## α-cristobalite SiO2(101) with 4.9 single silanols per nm², reaction O-Ta(NMe2)4* → O-TaH(NMe2)3* + MeN=CH2 (β-hydride elimination; following O-H* + Ta(NMe2)5 → O-Ta(NMe2)4* + HNMe2; the grafted Ta is bonded to one O of the surface), 1.63 nm² cell
r2SCAN+rVV10 results
remark: the saddle may be that of another motion
TS bond length of the new Ta-H bond: 1.81 Å
TS bond length of the scissile C-H bond: 2.29 Å
TS bond length of the scissile Ta-N bond: 2.58 Å